Calculations on Al₄Au₄Ba₃O₁₀Sr₃ (R3) with DFT (r2SCAN) (remark: with spin-orbit coupling) yield an energy above the lowest-energy combination of other phases of 112 meV/atom. Calculations on FNZr (P2₁/m) with DFT (r2SCAN) yield an energy above the lowest-energy combination of other phases of 22 meV/atom. Calculations on Co₅In₁₁ (P2/m) with DFT (r2SCAN) yield an energy above the lowest-energy combination of other phases of 42 meV/atom and a density of states at the Fermi energy of 0.12 per eV per atom. Calculations on Ba₂CuNi₂ (P3̄m1) with DFT (r2SCAN) yield an energy above the lowest-energy combination of other phases of 3 meV/atom and a cohesive energy per atom of 3.48 eV atom⁻¹. Calculations on CuP₂ (P2₁/c) with DFT (r2SCAN) yield an energy above the lowest-energy combination of other phases of -23 meV/atom. With r²SCAN+rVV10, we obtain for SnMo4Tc2Se8 (P-1) an energy above the lowest-energy combination of other phases of -10 meV/atom. Calculations on GaInK₂Sn₄ (Cc) with r²SCAN+rVV10 yield an energy above the lowest-energy combination of other phases of -12 meV/atom. Calculations on As₃S₄Si₃W₂ (P6̄) with r²SCAN+D4 yield an energy above the lowest-energy combination of other phases of 23 meV/atom. With DFT (r2SCAN), we obtain for H₄LiNi₂ (Cmcm) an energy above the lowest-energy combination of other phases of 25 meV/atom and a density of states at the Fermi energy of 0.15 per eV per atom. Calculations on Be₂NiO₃ (P4₂/mmc) with DFT (r2SCAN) yield an energy above the lowest-energy combination of other phases of 72 meV/atom. Calculations on Al₃Bi₂Mg₆SbTe₆ (P31m) with r²SCAN+rVV10 yield an energy above the lowest-energy combination of other phases of 41 meV/atom. With DFT (r2SCAN), we obtain for Hg₂Pd₅Ti (P4/mmm) an energy above the lowest-energy combination of other phases of 21 meV/atom and a density of states at the Fermi energy of 0.23 per eV per atom.